Relaxed structures from a DFT study of interstitial H near the interface of SiO2 on the polar faces of GaN

They can include metastable forms and reference structures, such as a clean host or a free molecule. Learned potentials proposed many of the starting structures, and made any amorphous part.

A periodic cell (Ga79H7N75O73Si33, charge -1), relaxed in r2SCAN:
267
Lattice="11.4786 0 0 -0.4415 11.4701 0 0.483 -0.349 25.1699" pbc="T T T"
N 2.321 8.872 0.43
N 8.476 7.227 0.513
N 4.616 11.145 0.602
N 9.404 4.207 0.693
N 6.271 4.907 0.737
N 3.244 5.758 0.716
N 0.137 6.503 0.721
N 5.429 8.043 0.687
N 1.914 0.49 0.843
N 1.034 3.495 0.844
N 10.732 9.591 0.822
N 7.742 10.386 0.842
N 10.338 1.212 0.899
N 7.223 1.951 0.888
N 4.139 2.748 0.96
Ga 4.093 9.379 1.225
Ga 8.038 5.455 1.277
Ga 1.902 7.088 1.272
Ga 10.276 7.763 1.265
Ga 7.219 8.579 1.336
Ga 1.052 10.117 1.325
Ga 6.781 0.144 1.397
Ga 3.743 0.911 1.362
Ga 9.003 2.457 1.442
Ga 2.789 4.019 1.44
Ga 11.144 4.762 1.372
Ga 5.023 6.229 1.375
Ga 0.587 1.73 1.502
Ga 5.909 3.212 1.526
Ga 9.478 10.915 1.501
N 1.931 7.076 3.243
N 10.282 7.804 3.245
N 4.125 9.346 3.217
N 6.789 0.149 3.348
N 3.714 0.915 3.329
N 11.178 4.748 3.32
N 8.095 5.519 3.256
N 5.025 6.283 3.31
N 7.225 8.564 3.281
N 1.054 10.097 3.278
N 0.616 1.704 3.414
N 8.989 2.462 3.384
N 5.911 3.216 3.433
N 2.803 4.005 3.365
N 9.452 10.873 3.416
Ga 3.252 5.801 3.949
Ga 0.154 6.55 3.91
Ga 8.541 7.284 3.948
Ga 5.45 8.078 3.931
Ga 2.383 8.844 3.937
Ga 1.945 0.405 3.974
Ga 10.325 1.196 4.038
Ga 7.235 1.928 4.027
Ga 4.126 2.706 4.004
Ga 1.035 3.499 4.004
Ga 9.409 4.26 3.98
Ga 6.354 5.022 3.991
Ga 10.775 9.569 3.962
Ga 7.675 10.343 3.988
Ga 4.582 11.106 3.971
N 1.94 0.408 5.914
N 4.138 2.718 5.939
N 1.046 3.488 5.924
N 9.414 4.257 5.922
N 6.356 5.024 5.931
N 3.277 5.799 5.885
N 0.174 6.55 5.87
N 8.549 7.294 5.905
N 5.476 8.077 5.895
N 2.398 8.855 5.889
N 10.79 9.585 5.908
N 7.689 10.347 5.934
N 4.598 11.113 5.924
N 10.336 1.187 5.969
N 7.237 1.938 5.957
Ga 2.809 4.021 6.542
Ga 11.193 4.758 6.538
Ga 1.951 7.067 6.513
Ga 10.316 7.814 6.545
Ga 6.81 0.153 6.587
Ga 3.698 0.92 6.556
Ga 0.639 1.697 6.592
Ga 9.005 2.462 6.591
Ga 5.918 3.235 6.572
Ga 8.107 5.524 6.616
Ga 5.037 6.297 6.575
Ga 7.24 8.572 6.587
Ga 4.16 9.335 6.582
Ga 1.065 10.109 6.587
Ga 9.465 10.858 6.584
N 1.98 7.077 8.44
N 6.832 0.159 8.531
N 3.704 0.931 8.486
N 0.671 1.704 8.523
N 9.014 2.448 8.517
N 5.929 3.242 8.513
N 2.809 4.045 8.457
N 11.189 4.748 8.461
N 5.058 6.298 8.529
N 10.311 7.814 8.489
N 7.259 8.579 8.546
N 9.494 10.851 8.524
N 8.098 5.516 8.579
N 4.186 9.336 8.551
N 1.075 10.114 8.55
Ga 0.208 6.538 9.016
Ga 4.118 2.752 9.05
Ga 4.605 11.168 9.122
Ga 10.384 1.191 9.175
Ga 7.248 1.958 9.175
Ga 1.06 3.506 9.177
Ga 9.447 4.22 9.172
Ga 3.278 5.798 9.162
Ga 8.567 7.298 9.212
Ga 5.522 8.048 9.218
Ga 2.396 8.827 9.155
Ga 10.796 9.567 9.195
Ga 7.737 10.366 9.208
Ga 1.962 0.444 9.259
Ga 6.322 5.003 9.253
N 4.069 2.786 10.926
N 0.264 6.561 10.884
N 10.409 1.179 11.055
N 7.214 1.966 11.125
N 1.046 3.583 11.089
N 9.432 4.187 11.115
N 3.307 5.835 11.072
N 2.458 8.829 11.144
N 7.796 10.369 11.148
N 4.62 11.194 11.074
N 2.026 0.415 11.244
N 8.564 7.274 11.197
N 5.548 8.071 11.236
N 10.85 9.493 11.201
N 6.266 4.981 11.272
Ga 4.229 9.401 11.481
Ga 11.201 4.843 11.622
Ga 6.869 0.171 11.75
Ga 3.787 1.068 11.716
Ga 9.056 2.36 11.747
Ga 5.786 3.124 11.71
Ga 2.796 4.051 11.747
Ga 10.398 7.627 11.654
Ga 1.138 10.099 11.738
Ga 8.085 5.437 11.77
Ga 1.948 7.009 11.769
Ga 9.604 10.906 11.754
Ga 7.327 8.631 11.914
Ga 4.957 6.304 11.965
Ga 0.638 1.828 12.2
O 10.694 5.978 13.111
O 4.893 1.996 13.185
H 2.955 4.076 13.265
H 1.708 6.95 13.275
O 8.844 1.67 13.434
O 6.042 11.091 13.418
O 10.165 11.09 13.532
O 8.197 5.282 13.567
O 7.395 8.856 13.738
O 4.687 6.466 13.8
O 1.148 9.768 13.751
H 0.287 10.197 14.01
Si 9.63 5.498 14.25
Si 9.651 0.647 14.387
Si 6.9 10.221 14.469
Si 4.896 2.373 14.775
O 5.989 3.593 14.868
O 3.333 10.627 14.933
O 10.066 4.121 14.964
O 2.943 8.039 14.995
Si 2.225 9.461 15.042
Si 3.803 6.638 15.131
O 8.133 11.101 15.086
O 3.447 2.853 15.311
O 2.718 5.422 15.318
O 9.616 6.723 15.326
O 10.478 1.512 15.502
O 5.347 1.117 15.695
O 0.902 3.385 15.736
O 5.816 10.029 15.69
Si 10.808 3.048 15.915
Si 2.409 3.939 15.915
Si 4.57 11.022 15.947
O 7.292 5.793 16.03
Si 6.698 4.268 16.158
O 1.332 9.629 16.34
Si 8.462 6.871 16.432
O 4.653 6.748 16.556
O 8.09 8.444 16.647
O 7.803 3.234 16.709
O 10.33 9.898 16.871
O 5.532 4.401 17.285
O 10.255 3.225 17.463
O 2.589 4.043 17.503
Si 8.845 9.616 17.485
O 4.045 10.801 17.464
Si 0.301 9.616 17.566
O 7.861 10.873 17.724
Si 5.171 5.881 17.856
O 9.032 6.419 17.881
Si 8.729 3.123 18.041
O 0.39 8.173 18.307
O 0.735 10.811 18.58
O 6.51 6.365 18.691
O 8.444 1.747 18.833
Si 2.642 4.816 18.899
O 3.976 5.747 18.936
Si 4.698 -0.173 18.992
Si 7.83 0.267 19.019
O 9.255 9.182 19.006
O 8.279 4.296 19.085
O 1.354 5.78 19.113
Si 8.048 5.905 19.062
O 6.237 0.277 19.159
O 3.807 1.162 19.232
Si 0.891 7.264 19.561
O 2.714 3.627 19.978
O 3.847 10.061 19.981
Si 1.04 -0.173 20.133
O 2.186 7.983 20.206
Si 3.005 2.079 20.312
O 1.546 1.34 20.41
Si 9.283 10.077 20.367
O 7.973 11.019 20.36
O 8.516 6.557 20.461
O 10.525 11.105 20.521
O 11.146 7.093 20.627
Si 2.743 9.325 20.924
O 1.49 10.34 21.073
Si 9.687 7.322 21.282
O 9.374 8.905 21.459
O 3.946 2.182 21.622
O 5.334 0.038 22.329
O 3.208 8.89 22.421
Si 4.832 1.492 22.775
O 9.631 6.742 22.814
O 5.718 8.98 23.401
O 6.062 2.256 23.514
O 4.931 4.484 23.501
O 11.074 4.614 23.527
O 1.109 7.672 23.524
O 9.809 2.243 23.604
O 8.377 4.413 23.623
O 2.342 5.067 23.557
O 1.136 1.192 23.716
O 6.977 6.578 23.657
O 7.804 -0.237 23.784
O 4.287 6.928 23.8
O 8.322 8.649 23.84
Si 2.301 8.707 23.779
Ga 5.612 10.724 23.78
O 9.925 10.662 23.807
O 3.706 1.088 23.936
Ga 0.774 5.915 23.938
O 1.701 10.225 23.86
Si 9.81 3.782 24.042
Ga 6.617 4.014 23.961
Si 8.53 7.064 23.953
Ga 10.873 0.902 24.103
Si 3.792 5.399 24.093
Si 5.744 7.582 24.09
Si 8.461 10.186 24.244
Si 2.337 0.303 24.258
H 7.683 1.566 25.032
H 1.526 3.096 24.991
H 11.159 9.356 24.975
H 4.692 2.417 25.114

A periodic cell (Ga79H7N75O73Si33, net moment 1 μB), relaxed in r2SCAN:
267
Lattice="11.4786 0 0 -0.4415 11.4701 0 0.483 -0.349 25.1699" pbc="T T T"
N 2.315 8.879 0.43
N 8.472 7.232 0.511
N 4.611 11.148 0.599
N 9.397 4.212 0.698
N 6.265 4.912 0.74
N 3.238 5.765 0.716
N 0.13 6.509 0.719
N 5.426 8.046 0.684
N 1.906 0.493 0.845
N 1.028 3.5 0.847
N 10.725 9.595 0.823
N 7.738 10.387 0.84
N 10.331 1.217 0.902
N 7.216 1.956 0.892
N 4.131 2.755 0.962
Ga 4.087 9.382 1.212
Ga 3.737 0.915 1.346
Ga 8.031 5.461 1.267
Ga 1.895 7.094 1.261
Ga 10.269 7.767 1.254
Ga 7.215 8.581 1.325
Ga 1.045 10.12 1.316
Ga 6.775 0.145 1.384
Ga 8.996 2.461 1.435
Ga 2.782 4.027 1.434
Ga 11.138 4.768 1.363
Ga 5.016 6.235 1.367
Ga 0.58 1.735 1.497
Ga 5.901 3.218 1.522
Ga 9.471 10.919 1.493
N 1.921 7.08 3.244
N 10.273 7.809 3.244
N 4.115 9.35 3.214
N 6.779 0.152 3.345
N 3.703 0.921 3.326
N 11.169 4.753 3.321
N 8.085 5.524 3.257
N 5.014 6.287 3.309
N 7.215 8.568 3.278
N 1.043 10.102 3.278
N 0.606 1.71 3.416
N 8.978 2.467 3.386
N 5.898 3.221 3.436
N 2.792 4.009 3.368
N 9.442 10.878 3.415
Ga 3.242 5.806 3.938
Ga 0.143 6.556 3.897
Ga 8.53 7.29 3.937
Ga 5.439 8.082 3.917
Ga 2.373 8.849 3.924
Ga 1.936 0.409 3.961
Ga 10.313 1.2 4.027
Ga 7.222 1.931 4.014
Ga 4.113 2.709 3.994
Ga 1.024 3.505 3.995
Ga 9.398 4.267 3.969
Ga 6.343 5.028 3.98
Ga 10.765 9.574 3.95
Ga 7.664 10.346 3.975
Ga 4.57 11.111 3.956
N 1.927 0.412 5.912
N 4.121 2.721 5.943
N 1.032 3.492 5.928
N 9.403 4.263 5.923
N 6.342 5.029 5.928
N 3.265 5.8 5.886
N 0.159 6.554 5.87
N 8.537 7.3 5.901
N 5.462 8.08 5.889
N 2.384 8.86 5.886
N 10.777 9.591 5.905
N 7.675 10.35 5.931
N 4.582 11.119 5.919
N 10.322 1.191 5.969
N 7.221 1.943 5.951
Ga 3.684 0.921 6.547
Ga 2.795 4.025 6.531
Ga 11.18 4.765 6.522
Ga 1.938 7.071 6.495
Ga 10.301 7.821 6.533
Ga 6.794 0.156 6.57
Ga 0.626 1.698 6.572
Ga 8.986 2.468 6.568
Ga 5.903 3.241 6.556
Ga 8.092 5.532 6.601
Ga 5.024 6.303 6.564
Ga 7.224 8.574 6.572
Ga 4.148 9.338 6.566
Ga 1.05 10.113 6.573
Ga 9.451 10.858 6.569
N 1.968 7.077 8.428
N 6.81 0.16 8.52
N 3.683 0.929 8.492
N 0.654 1.7 8.523
N 8.988 2.455 8.504
N 5.906 3.246 8.504
N 2.787 4.045 8.467
N 11.18 4.752 8.466
N 5.043 6.3 8.53
N 10.298 7.825 8.483
N 7.242 8.577 8.537
N 4.173 9.337 8.536
N 1.059 10.122 8.544
N 9.478 10.853 8.522
N 8.083 5.523 8.569
Ga 4.104 2.75 9.044
Ga 0.194 6.556 8.995
Ga 10.349 1.196 9.119
Ga 1.039 3.504 9.139
Ga 9.425 4.229 9.15
Ga 3.263 5.807 9.145
Ga 2.38 8.833 9.135
Ga 4.587 11.159 9.11
Ga 1.949 0.428 9.242
Ga 7.22 1.959 9.151
Ga 6.31 5.004 9.244
Ga 8.555 7.305 9.204
Ga 5.505 8.055 9.212
Ga 10.788 9.571 9.206
Ga 7.714 10.364 9.18
N 4.051 2.784 10.926
N 0.265 6.568 10.868
N 10.383 1.199 11.018
N 7.191 1.961 11.102
N 1.012 3.544 11.098
N 9.424 4.196 11.094
N 3.295 5.821 11.073
N 2.428 8.838 11.088
N 7.77 10.379 11.118
N 4.581 11.183 11.069
N 8.556 7.281 11.187
N 5.529 8.075 11.235
N 10.832 9.501 11.205
N 1.986 0.431 11.265
N 6.263 4.974 11.258
Ga 4.187 9.386 11.487
Ga 11.178 4.871 11.596
Ga 6.834 0.165 11.726
Ga 3.791 1.065 11.723
Ga 9 2.395 11.728
Ga 5.775 3.127 11.721
Ga 2.79 4.049 11.729
Ga 1.948 7.045 11.74
Ga 10.391 7.638 11.669
Ga 9.559 10.891 11.73
Ga 0.595 1.741 11.837
Ga 8.072 5.454 11.767
Ga 7.311 8.636 11.905
Ga 1.114 10.073 11.892
Ga 4.965 6.297 11.97
O 10.691 6.015 13.077
O 4.901 2.005 13.177
H 2.856 4.02 13.258
H 1.758 6.894 13.259
O 8.843 1.828 13.446
H 0.636 1.956 13.376
O 6.053 11.111 13.401
O 10.138 11.279 13.432
O 8.22 5.275 13.552
O 1.373 9.64 13.629
O 7.428 8.893 13.714
O 4.766 6.381 13.793
Si 9.645 5.523 14.243
Si 9.632 0.755 14.366
Si 6.917 10.249 14.457
Si 4.937 2.364 14.787
O 6.035 3.577 14.866
O 10.139 4.16 14.934
Si 2.271 9.435 14.935
O 3.088 8.032 14.954
O 3.377 10.634 14.955
O 8.154 11.158 15.028
Si 3.877 6.626 15.123
O 3.479 2.855 15.284
O 2.766 5.418 15.279
O 9.634 6.749 15.303
O 10.489 1.571 15.482
O 5.388 1.113 15.699
O 0.95 3.389 15.703
O 5.867 10.049 15.689
Si 10.851 3.093 15.919
Si 2.455 3.949 15.906
O 7.343 5.777 16.018
Si 4.593 11.014 15.965
Si 6.751 4.252 16.16
O 1.402 9.516 16.281
Si 8.494 6.875 16.431
O 4.724 6.704 16.544
O 8.126 8.448 16.635
O 7.873 3.227 16.694
O 10.389 9.872 16.877
O 5.596 4.373 17.297
O 10.313 3.271 17.46
O 2.631 4.06 17.488
Si 0.391 9.583 17.508
Si 8.909 9.597 17.488
O 4.107 10.797 17.489
O 7.949 10.879 17.708
Si 5.231 5.859 17.86
O 9.08 6.415 17.868
Si 8.785 3.129 18.041
O 0.437 8.169 18.319
O 0.84 10.792 18.514
O 6.566 6.359 18.687
O 8.521 1.747 18.821
Si 2.69 4.819 18.895
O 4.032 5.738 18.934
Si 4.775 -0.182 19.014
Si 7.907 0.263 19.007
O 9.267 9.131 19.007
O 8.328 4.297 19.083
O 1.405 5.779 19.117
Si 8.104 5.907 19.061
O 6.315 0.271 19.156
O 3.891 1.156 19.262
Si 0.944 7.265 19.567
O 2.764 3.62 19.958
O 3.93 10.048 20.001
Si 1.108 -0.187 20.059
O 2.244 7.977 20.215
O 1.582 1.335 20.348
Si 3.043 2.074 20.302
Si 9.342 10.055 20.346
O 8.045 11.017 20.352
O 10.594 11.073 20.44
O 8.574 6.556 20.459
O 11.206 7.082 20.645
Si 2.796 9.327 20.919
O 1.553 10.355 21.037
Si 9.742 7.321 21.284
O 9.441 8.906 21.463
O 3.932 2.193 21.648
O 5.343 0.052 22.322
O 3.221 8.909 22.438
Si 4.83 1.496 22.783
O 9.656 6.743 22.822
O 5.729 8.983 23.4
O 6.057 2.258 23.535
O 4.928 4.486 23.505
O 11.079 4.603 23.537
O 1.106 7.677 23.523
O 9.792 2.243 23.617
O 8.376 4.424 23.63
O 2.338 5.072 23.559
O 1.135 1.21 23.727
O 6.982 6.581 23.653
O 7.804 -0.229 23.793
O 4.29 6.931 23.799
Si 2.292 8.717 23.772
O 8.33 8.653 23.832
Ga 5.614 10.727 23.766
O 9.928 10.667 23.814
O 3.713 1.069 23.948
Ga 0.768 5.92 23.925
Si 8.537 7.066 23.942
O 1.674 10.228 23.863
Si 9.806 3.783 24.043
Ga 6.615 4.018 23.955
Ga 10.872 0.909 24.096
Si 3.789 5.405 24.088
Si 5.747 7.584 24.083
Si 8.461 10.189 24.238
Si 2.33 0.305 24.256
H 7.674 1.574 25.035
H 1.519 3.1 24.993
H 11.153 9.362 24.975
H 4.691 2.428 25.116

A periodic cell (Ga79H7N75O73Si33, charge +1), relaxed in r2SCAN:
267
Lattice="11.4786 0 0 -0.4415 11.4701 0 0.483 -0.349 25.1699" pbc="T T T"
N 2.289 8.857 0.435
N 8.446 7.213 0.514
N 4.582 11.122 0.595
N 9.369 4.191 0.695
N 6.239 4.891 0.741
N 3.212 5.742 0.71
N 0.106 6.488 0.712
N 5.4 8.023 0.681
N 1.874 0.468 0.845
N 0.999 3.476 0.844
N 10.697 9.571 0.822
N 7.709 10.364 0.837
N 10.303 1.197 0.902
N 7.186 1.934 0.892
N 4.099 2.732 0.963
Ga 10.242 7.743 1.25
Ga 4.061 9.357 1.212
Ga 3.706 0.892 1.341
Ga 8.004 5.44 1.265
Ga 1.868 7.068 1.26
Ga 7.185 8.56 1.323
Ga 1.014 10.098 1.318
Ga 6.746 0.123 1.378
Ga 8.965 2.44 1.43
Ga 2.751 4.005 1.43
Ga 11.111 4.746 1.356
Ga 4.987 6.213 1.364
Ga 0.552 1.713 1.497
Ga 5.869 3.195 1.519
Ga 9.442 10.898 1.488
N 1.887 7.052 3.244
N 10.24 7.781 3.24
N 4.081 9.324 3.214
N 6.741 0.127 3.34
N 3.667 0.897 3.326
N 11.135 4.729 3.315
N 8.049 5.501 3.254
N 4.976 6.263 3.307
N 7.179 8.543 3.276
N 1.01 10.076 3.279
N 0.572 1.684 3.418
N 8.941 2.444 3.384
N 5.858 3.197 3.434
N 2.755 3.984 3.365
N 9.407 10.852 3.412
Ga 3.206 5.777 3.938
Ga 0.109 6.528 3.895
Ga 8.496 7.266 3.928
Ga 5.403 8.056 3.913
Ga 2.338 8.82 3.92
Ga 10.729 9.545 3.938
Ga 4.533 11.086 3.949
Ga 1.901 0.383 3.956
Ga 10.276 1.176 4.016
Ga 7.181 1.906 4.001
Ga 4.073 2.686 3.991
Ga 0.989 3.482 3.989
Ga 9.364 4.245 3.956
Ga 6.305 5.003 3.972
Ga 7.625 10.321 3.962
N 1.886 0.383 5.915
N 7.167 1.917 5.941
N 4.07 2.696 5.947
N 0.989 3.466 5.925
N 9.363 4.246 5.911
N 6.297 5.004 5.923
N 3.222 5.765 5.888
N 0.119 6.524 5.872
N 8.498 7.277 5.896
N 5.419 8.051 5.891
N 2.343 8.828 5.886
N 10.737 9.558 5.896
N 7.628 10.324 5.921
N 4.538 11.091 5.92
N 10.276 1.164 5.967
Ga 3.645 0.896 6.54
Ga 8.932 2.454 6.531
Ga 5.853 3.218 6.543
Ga 2.744 3.998 6.542
Ga 11.139 4.734 6.521
Ga 1.899 7.037 6.492
Ga 10.263 7.79 6.526
Ga 9.406 10.82 6.536
Ga 6.751 0.13 6.555
Ga 0.584 1.675 6.551
Ga 8.047 5.51 6.581
Ga 4.977 6.272 6.559
Ga 7.182 8.548 6.558
Ga 4.105 9.31 6.556
Ga 1.006 10.079 6.555
N 1.925 7.04 8.426
N 6.764 0.134 8.518
N 3.638 0.901 8.502
N 0.597 1.67 8.516
N 8.916 2.451 8.465
N 5.843 3.224 8.498
N 2.716 4.011 8.49
N 11.134 4.714 8.471
N 4.985 6.266 8.531
N 10.259 7.793 8.487
N 7.196 8.554 8.53
N 4.123 9.308 8.541
N 1.008 10.085 8.54
N 9.428 10.808 8.495
N 8.03 5.504 8.552
Ga 10.26 1.17 9.009
Ga 4.049 2.733 9.044
Ga 0.156 6.517 8.991
Ga 7.161 1.943 9.122
Ga 9.368 4.217 9.124
Ga 2.328 8.79 9.12
Ga 4.546 11.126 9.094
Ga 1.894 0.391 9.184
Ga 0.974 3.464 9.164
Ga 6.264 4.981 9.227
Ga 3.212 5.771 9.169
Ga 8.508 7.278 9.186
Ga 5.462 8.019 9.185
Ga 10.739 9.538 9.19
Ga 7.669 10.337 9.162
N 10.23 1.18 10.896
N 3.989 2.764 10.94
N 0.228 6.518 10.862
N 7.123 1.947 11.078
N 9.355 4.201 11.071
N 3.226 5.766 11.103
N 2.368 8.799 11.079
N 7.734 10.365 11.12
N 4.533 11.146 11.089
N 0.906 3.436 11.197
N 6.218 4.951 11.249
N 8.509 7.264 11.17
N 5.487 8.045 11.217
N 10.788 9.479 11.245
N 1.913 0.399 11.266
Ga 4.13 9.332 11.436
Ga 3.729 1.036 11.636
Ga 11.103 4.841 11.597
Ga 6.792 0.156 11.698
Ga 0.436 1.591 11.654
Ga 8.917 2.412 11.664
Ga 5.726 3.117 11.714
Ga 10.346 7.589 11.656
Ga 9.533 10.9 11.681
Ga 2.718 4 11.787
Ga 8.018 5.446 11.768
Ga 1.892 6.999 11.771
Ga 4.921 6.264 11.94
Ga 7.273 8.61 11.873
Ga 1.087 10.028 11.873
O 10.646 6.044 13.057
O 10.914 0.266 13.204
O 4.915 2.069 13.22
H 2.728 3.933 13.314
H 1.694 6.998 13.291
O 8.912 1.974 13.43
O 6.143 11.26 13.44
O 8.187 5.332 13.563
O 7.417 8.928 13.677
O 1.553 9.849 13.651
O 4.826 6.384 13.777
Si 9.613 5.59 14.242
Si 9.801 0.917 14.256
Si 7.063 10.339 14.382
Si 4.998 2.483 14.798
O 8.439 11.143 14.79
H 3.396 0.088 14.926
O 6.103 3.665 14.893
O 3.289 8.142 14.939
O 10.14 4.251 14.959
Si 2.306 9.388 14.961
Si 3.997 6.663 15.125
O 3.447 10.742 15.102
O 3.534 2.923 15.336
O 2.841 5.517 15.316
O 9.652 6.837 15.282
O 10.595 1.679 15.445
O 5.426 1.219 15.743
O 1 3.509 15.655
O 6.061 10.189 15.692
Si 10.907 3.206 15.917
Si 2.503 4.046 15.92
O 7.417 5.83 16.057
Si 4.846 11.133 16.103
Si 6.825 4.311 16.199
O 1.47 9.485 16.3
O 4.837 6.773 16.538
Si 8.555 6.949 16.453
O 7.931 3.263 16.723
O 8.181 8.522 16.656
O 10.473 9.893 16.889
O 5.658 4.432 17.323
O 10.388 3.346 17.463
O 2.639 4.131 17.503
Si 8.987 9.652 17.513
Si 0.451 9.577 17.55
O 4.292 10.82 17.558
O 8.057 10.965 17.709
Si 5.307 5.927 17.873
O 9.155 6.493 17.883
Si 8.866 3.196 18.06
O 0.489 8.162 18.34
O 0.946 10.792 18.514
O 6.637 6.428 18.696
O 8.633 1.814 18.85
Si 2.763 4.875 18.917
O 4.082 5.826 18.913
Si 8.033 0.33 19.042
O 9.342 9.184 19.026
Si 4.91 -0.161 19.117
O 8.399 4.367 19.085
Si 8.175 5.977 19.074
O 6.44 0.329 19.208
O 1.475 5.809 19.194
O 3.99 1.153 19.312
Si 0.998 7.293 19.622
O 2.917 3.662 19.948
O 4.065 10.033 20.041
Si 1.213 -0.134 20.052
O 2.279 8.058 20.236
O 1.634 1.414 20.264
Si 3.115 2.109 20.308
Si 9.443 10.089 20.379
O 8.168 11.078 20.375
O 10.714 11.081 20.448
O 8.626 6.619 20.473
O 11.256 7.109 20.684
Si 2.884 9.374 20.962
O 1.712 10.486 21.044
Si 9.794 7.351 21.328
O 9.52 8.941 21.493
O 3.936 2.201 21.689
O 5.342 0.045 22.319
O 3.244 8.93 22.481
Si 4.824 1.477 22.814
O 9.671 6.746 22.846
O 5.729 8.958 23.39
O 4.917 4.471 23.496
O 11.062 4.578 23.532
O 2.323 5.041 23.549
O 1.117 7.642 23.5
O 6.04 2.237 23.576
O 9.767 2.225 23.611
O 8.359 4.415 23.623
O 1.115 1.188 23.718
O 6.97 6.562 23.651
O 7.78 -0.248 23.791
O 4.271 6.911 23.794
O 8.318 8.636 23.821
Si 2.278 8.698 23.788
Ga 5.593 10.697 23.768
O 9.905 10.655 23.814
Ga 0.755 5.892 23.922
Si 8.522 7.05 23.948
O 1.626 10.196 23.866
O 3.695 1.02 23.953
Si 9.785 3.765 24.039
Ga 6.6 4.008 23.963
Ga 10.849 0.895 24.099
Si 3.772 5.382 24.082
Si 5.73 7.561 24.078
Si 8.438 10.171 24.236
Si 2.3 0.274 24.255
H 7.64 1.554 25.035
H 1.491 3.073 24.989
H 11.126 9.343 24.975
H 4.664 2.41 25.118
